At the rev-vdW-DF2 level, CH₃C(N)CO/Cu(111) shows a shortest bond from adsorbate C to surface Cu of 2.01 Å, a shortest bond from adsorbate N to surface Cu of 1.94 Å, a C-H bond length within the adsorbate of 1.10 Å, a longest C-C bond length within the adsorbate of 1.55 Å, a C-N bond length within the adsorbate of 1.30 Å and a C-O bond length within the adsorbate of 1.20 Å.